[LDA] orthorhombic Mg3CdSe4 (Cmmm, #65) (remark: doubtful: it includes the strain energy of another functional's geometry): formation energy per atom = -1.1 eV per atom
[r2SCAN] Cd4Zn2SeS3Te2 (C2): formation energy per atom = -0.7 eV per atom
[MACE-MPA-0 (machine-learned potential)] tetragonal CrRh4 (I4/mmm, #139): formation energy per atom = 0.0 eV per atom
[LDA] tetragonal SrMgAsBr (P4/nmm, #129) (remark: doubtful: it includes the strain energy of another functional's geometry): formation energy per atom = -1.4 eV per atom
[MS-B86bl] monoclinic In2SeS (P2/m, #10) (remark: doubtful: it includes the strain energy of another functional's geometry): formation energy per atom = -0.5 eV per atom
[r2SCAN] rhombohedral In7NP6 (R3m, #160): formation energy per atom = -0.2 eV per atom
[PET-OMAD-S (machine-learned potential)] HgPb3S2Se2 (Pmm2): formation energy per atom = -0.4 eV per atom
[PBEsol] tetragonal Mn2FeGa (P4/mmm, #123): formation energy per atom = 0.0 eV per atom
[r2SCAN+SOC] monoclinic Pd3PtPb4 (Pm, #6) (remark: doubtful: it includes the strain energy of another functional's geometry): formation energy per atom = -0.2 eV per atom
[RPA@r2SCAN] LaPtAs (P-6m2): formation energy per atom = -1.4 eV per atom
[r2SCAN] cubic MgAl3O (Pm-3m, #221): formation energy per atom = -0.2 eV per atom
[r2SCAN+rVV10] trigonal Hf2SSe2Te (P3m1, #156) (remark: doubtful: it includes the strain energy of another functional's geometry): formation energy per atom = -1.5 eV per atom
[MACE-MPA-0 (machine-learned potential)] tetragonal YCuAl5 (P4/mmm, #123): formation energy per atom = -0.3 eV per atom
[PBEsol] triclinic In5SnBiSb2Te (P1, #1): formation energy per atom = -0.1 eV per atom
[r2SCAN] tetragonal In4Ga3AlSb8 (P-4m2, #115): formation energy per atom = -0.2 eV per atom
[PBEsol+D3(BJ)] monoclinic In3GaSe3S (Cm, #8) (remark: doubtful: it includes the strain energy of another functional's geometry): formation energy per atom = -0.5 eV per atom